Within harmonic transition-state theory on RPBE//rev-vdW-DF2, the surface reaction MoF₆_ads → MoF₅_ads + F_ads on Mo(321) with 5.4 × 10¹⁴ cm⁻² of preadsorbed CH₃ (slab cell with a surface area of 1.11 nm²) (remark: it may split as it lands; may be too fast, as any rise to the separated fragments isn't counted; further bonds break past the saddle) is found to have a log10 kf(200 °C) in s⁻¹ of 12.5, a log10 kf(300 °C) in s⁻¹ of 12.5 and a log10 kf(400 °C) in s⁻¹ of 12.5. Within HSE06 on r2SCAN geometries, an In atom (with a share of the trapped electrons; neighbours O at 2.16, 2.21, 2.23 and 2.26 Å; nearest metal Zn at 2.63 Å; 2.59 Å from the defect) at interstitial H (charge -1; as a hydroxyl; nearest metals Zn at 2.4 Å, Zn at 2.4 Å, Zn at 2.4 Å, Zn at 2.4 Å and In at 2.5 Å) in amorphous InZnO_x (In/Zn = 1/2) (remark: such values missed their lab check, which had only other elements; a learned potential made the glass; it may ionize in a larger cell; metals trap two of the electrons, and in HSE06 such forms are almost never as stable as charge +1) is found to have a nuclear quadrupole interaction constant C_Q(¹¹⁵In) of -355 MHz and a η (EFG) of 0.49. Within HSE06, a complex of a B-on-Si substitution and antisite C on the Si sublattice (BSi–CSi) in 3C-SiC (charge-state-specific ground-state geometry) (remark: not checked against measurements) is found to have a lowest principal value of the force dipole tensor at defect charge q = 0 (positive when it dilates the crystal) of -24.1 eV, a P2 (q = 0), elastic dipole tensor eigenvalue with P1 ≤ P2 ≤ P3 (positive for expansion) of -23.3 eV and a largest principal value of the elastic dipole tensor in charge state 0 (positive for lattice expansion) of -11.7 eV. Within r2SCAN on r2SCAN+rVV10 geometries, one Kr atom in non-crystalline GeS₂ (at the migration bottleneck of one glass model, centred 2.32 Å from the nearest atom before gas insertion, tightest contact 3.10 Å from guest Kr to host S) (remark: not checked against measurements; a learned potential made the glass) is found to have a permeation barrier (highest point on the lowest-barrier path through the glass, relative to the free gas) of 0.95 eV and an Ea for diffusion (highest transition state on the easiest route through the glass vs. the most stable site) of 1.06 eV. Within G0W0@ωB97X-D3(BJ)//ωB97X-D3(BJ), gaseous SnCl3(NEtMe) (name: trichloro(ethylmethylamido)tin) (remark: not checked against measurements) is found to have an electron binding energy of occupied level 14, numbered downward from the highest with degenerate levels taken together of 20.3 eV, an electron binding energy of occupied level 15, numbered downward from the highest with degenerate levels taken together of 22.0 eV, an electron binding energy of occupied level 16, numbered downward from the highest with degenerate levels taken together of 24.6 eV, an electron binding energy of occupied level 17, numbered downward from the highest with degenerate levels taken together of 24.9 eV, an electron binding energy of occupied level 18, numbered downward from the highest with degenerate levels taken together of 25.6 eV and an electron binding energy of occupied level 19, numbered downward from the highest with degenerate levels taken together of 28.1 eV. A Ga atom (bonded to 4 O; 3.96 Å from the defect) at an O vacancy (charge 0; the missing O was bonded to 3 Ga; nearest metals Ga at 1.4 Å, Ga at 1.9 Å, Ga at 2.7 Å, Zn at 3.2 Å and Ga at 3.5 Å) in amorphous GaZnO_x (Ga/Zn = 2/1) was studied in HSE06 on r2SCAN geometries (remark: such values missed their lab check; a learned potential made the glass), where its C_Q(⁷¹Ga) equals 14.6 MHz. Within ωB97M-V//r2SCAN+rVV10, the reaction O-ZnCl* + H2O → O-Zn(OH)* + HCl (co-reactant's ligand exchange; following O-H* + ZnCl2 → O-ZnCl* + HCl; the grafted Zn is bonded to one O and two OH of the surface) on hydroxylated β-Ga₂O₃(010) surface (5.8 terminal OH nm⁻², 5.8 bridging OH nm⁻²) (in-plane supercell area 1.37 nm²) (remark: not checked against measurements; the reference surface relaxed to a lower form) is found to have an adsorption energy prior to reaction, negative for binding of -0.81 eV, a reaction energy ΔE, separated reactants → separated products of 0.93 eV, a reaction energy at the most stable site found, from separated reactants to separated products of 0.79 eV, an E_rxn with the gaseous product still adsorbed, relative to the separated reactants of 0.77 eV and an energy cost of desorbing the gaseous product from the surface of 0.16 eV. Cl-substituted α-Ga₂O₃ (R-3c) ([Cl] = 2.6×10²¹ cm⁻³, 4.17% of O sites) (without spin-orbit coupling, periodic arrangement of neutral dopant atoms, undoped bulk r2SCAN cell dimensions) was studied in HSE06 on r2SCAN geometries (remark: this method missed its lab check), where its conductivity effective mass along c (pristine host, rigid-band model, same electron density) equals 0.538 mₑ and its optical effective mass perpendicular to the c axis (undoped host, rigid bands, same electron concentration) equals 0.501 mₑ. Within RPBE//r2SCAN+rVV10, the etch step (*O)2TiF2 + HF(g) → (*O)TiF3 + *OH (HF breaking the Ti-O back bond; once the site has reacted with 1 HF; Ti in place of the reacting Si atom; the site also has a dative bond to *OH) on α-cristobalite SiO₂(101) at a single-silanol coverage of 4.9 groups/nm² (A_cell = 1.63 nm²) (remark: r2SCAN+rVV10 missed its lab check on barriers) is found to have a ΔE‡_rev of 0.44 eV. Within r2SCAN with a full core hole, an O atom (neighbours Zn at 1.89 Å (which has 4 O), In at 2.11 Å (6 O), In at 2.18 Å (6 O), In at 2.27 Å (6 O)) in amorphous InZnO_x (In/Zn = 2/1) (quenched structure 7, no defects, broadening of 1 eV, energy axis shifted so the ZnO peak matches experiment) (remark: such values missed their lab check; a learned potential made the glass) is found to have a X-ray absorption onset E_onset at the O K edge (0.25 Mb criterion) of 531.94 eV, an absorption-weighted mean photon energy ⟨E⟩ at the O K edge from 528 to 548 eV of 538.57 eV, a location of the 1st of 3 maxima in the O K-edge absorption cross-section of 533.6 eV, an O K-edge absorption peak energy (2nd of 3 peaks) of 538.4 eV and an O K-edge photoabsorption peak location (no. 3 of 3) of 543.1 eV. Within harmonic transition-state theory on optB88-vdW//rev-vdW-DF2, CH₂CHCH₂* → CH₂CHCH* + H* on the Ni/Si-terminated NiSi(010) surface (lattice parameters b < a < c) (remark: the same calculation in rev-vdW-DF2 missed its lab check on barriers) is found to have a log10 kf(200 °C) in s⁻¹ of 5.9, a log10 kf(300 °C) in s⁻¹ of 7.2, a log10 kf(400 °C) in s⁻¹ of 8.0 and a log10 of the reverse rate coefficient in s⁻¹ per surface site at 300 °C, for unit coverages of the reacting species of 7.2. An O atom (neighbours Ga at 1.86 Å (which has 4 O), Ga at 1.92 Å (4 O), In at 2.12 Å (5 O); 2.67 Å from the defect) at an O vacancy holding one H (charge +1; as H on metal; the missing O was bonded to 2 In, 1 Ga and 1 Zn; nearest metals In at 2.0 Å, Zn at 2.1 Å, In at 2.4 Å, Ga at 3.0 Å and Ga at 3.3 Å) in amorphous In-Ga-Zn oxide (In:Ga:Zn = 1:3:2) was studied in r2SCAN (remark: not checked against measurements; a learned potential made the glass; without the cell's charged background, about 0.2 eV higher per unit of positive charge; with the core hole its sign may differ), where its O 1s BE shift (initial state only) vs. mean O BE of the defect-free film equals 0.79 eV and its initial-state O 1s core-level shift (CLS) from the same atom's binding energy in the pristine structure equals 0.58 eV. The recoil ejection of O from the surface of initially clean TiN(100) with 22.4 O atoms added per nm² (PKA: outermost O with 2 O–Ti bonds to the surface, direction: outward normal, cell: 0.71 nm², temperature: 0 K) was studied in r2SCAN, where its mean O-Ti bond length between it and the substrate before the kick equals 1.81 angstrom, its q(O) of the kicked atom (Bader partitioning, before recoil) equals -1.04 e and its mean Bader charge on the bonded Ti neighbors before the kick equals 2.13 e. The reaction B-O + H2 → B-H + H-O of one molecule with one B-O bond in borosilicate glass (BSG) with 4 B atoms per 15 Si atoms (Si₃₀B₈O₇₂ cell) (at one 1.37 Å bond chosen for a low-energy saddle point, where the B under attack has 3 O neighbours and the leaving O has 1 B and 1 Si, its other bond lying at 124° to this one) was studied in transition-state theory on r2SCAN+rVV10 (remark: not checked against measurements; the glass is a bond-switching model; may be several orders of magnitude too high; no tunnelling or back reaction), where its log10 of the rate constant in s⁻¹ from the pre-reaction complex at 25 °C equals -20.5 and its log10 of the rate in s⁻¹, normalized per bond, at the equilibrium gas loading for 1 bar and 25 °C equals -24.9. the reaction Hf(NH3)Cp2Cl2* → Hf(HCl)(NH2)Cp2Cl* on Hf/N-terminated HfN(100) was studied in RPBE//rev-vdW-DF2 (remark: the barrier may be far too high, as the path may not begin at the reactant's lowest pose; only an estimate, as no saddle converged), where its forward barrier Ea,fwd, referenced to the adsorbed reactant equals 2.59 eV. An O atom (bonded to C, and to Hf of the surface; accepting an H bond from O) of intact adsorbed acetylacetone (enol) on hydroxylated (1̄11) surface of monoclinic HfO₂ (2.3 terminal OH/nm², 2.3 bridging OH/nm², 2.3 H₂O/nm²) (surface coverage 0.76 nm⁻²) was studied in r2SCAN ΔSCF on r2SCAN+rVV10 geometries (remark: its lab check passed, but had no case like this; at best metastable, as a reacted form is lower), where its O 1s binding energy (referenced to the vacuum level of the adsorbate-free surface, calibrated to one measured line) equals 537.40 eV, its O 1s chemical shift referenced to the substrate's own O 1s line equals 2.66 eV, its O 1s CLS in the initial-state approximation, relative to the substrate peak equals 1.88 eV and its O 1s final-state shift vs. the substrate line equals 0.78 eV. An added N atom (bonded to 3 Si at 1.78 to 1.79 Å; 2.5 Å into the 4H-SiC from the interface) at N on C's site with added H (charge 0; 2.1 Å into the 4H-SiC from the interface) in a stack of heterostructure of SiO₂ on 4H-SiC with (112̄0) substrate orientation was studied in PBEsol ΔSCF on HSE06 geometries (remark: atoms' shifts narrowly missed their lab check; one small model of the interface), where its N 1s core-electron binding energy (CEBE) from the 4H-SiC VBM, with one-line calibration to experiment equals 396.70 eV. Within transition-state theory on r2SCAN+rVV10, a single Au adatom on Ag(110) (remark: this method missed its lab check on barriers) is found to have a single-path hopping rate in the most favorable direction at 25 °C of 610000 s⁻¹, a single-path hopping rate in the most favorable direction at 100 °C of 1.2e+07 s⁻¹, a single-path hopping rate in the most favorable direction at 250 °C of 3.4e+08 s⁻¹ and a single-path hopping rate in the most favorable direction at 400 °C of 2.2e+09 s⁻¹. Within r2SCAN+rVV10, the etch step (*Si)2(*SiH)SiH + HCl(g) → (*Si)2SiHCl + *SiH2 (HCl breaking the Si-Si dimer bond; biaxially strained by +2%) on Si(100)-(2×1):H with one H per dimer atom (A_cell = 1.23 nm²) is found to have a zero-point vibrational energy (ZPVE) correction to the pre-reaction adsorption energy of 0.03 eV. Within PBEsol ΔSCF on r2SCAN+rVV10 geometries, a surface Ta atom (bonded to H and 3 N, and to C and Si of the adsorbate; 0.1 Å above the adsorbate-free surface's top heavy atom) beside reacted SiMe2(NMe2)2 (split into C4H12NSi (on Ta) and C2H6N (on Ta)) on bare θ-TaN(0001), ending in Ta (surface coverage 1.12 nm⁻²) (remark: its lab check passed, but had no case like this; the surface is metastable, as it has a lower form; other products may be lower) is found to have a Ta 4f7/2 chemical shift referenced to the substrate's own Ta 4f7/2 line of -0.64 eV. a single interstitial Nb atom in a-Ta₄N (relaxed from the largest voids, site-averaged) was studied in PBEsol on r2SCAN geometries (remark: the same calculation in r2SCAN missed its lab check; a learned potential made the glass; single hops understate the barrier to diffusion), where its single-hop diffusion barrier, easiest hop equals 2.35 eV and its transition-state solution energy for the easiest hop, relative to bulk niobium equals 2.40 eV. Within r2SCAN on r2SCAN+rVV10 geometries, a C atom (bonded to H and 2 C; one of 3 alike) of intact adsorbed pyridine on pristine anatase TiO₂(101) (surface coverage 0.86 nm⁻²) is found to have a ground-state q_Bader(C) of 0.08 e, a C Bader charge (core-hole state, incl. hole charge) of -1.23 e, a ΔN_Bader of the adsorbate (core-hole state minus ground state, overestimates charge transfer) of 0.11 and a range of initial-state C 1s core-level shifts among like atoms (max − min) of 0.35 eV. Within HSE06 on r2SCAN geometries, BN (P63mc) (wurtzite structure, in tension along [10-10], other stresses relaxed) (remark: the same calculation in r2SCAN missed its lab check) is found to have a theoretical tensile strength (estimated at the strain of the r2SCAN stress peak) of 74.7 GPa. Within rev-vdW-DF2, the reaction AlH(CH3)2* → AlH(CH3)* + CH3* on Al-terminated Al3Ti(110) precovered with 3.6 CH3CH(CH3)O per nm² (1.4 nm² cell) (remark: this method missed its lab check on clean surfaces' barriers; the layer rearranges into a higher form than its reference, and a lower one may exist; only an estimate, as no saddle converged; the clean surface's value is doubtful) is found to have a ΔEa,app (covered − clean), with gas-phase reference states of 0.54 eV.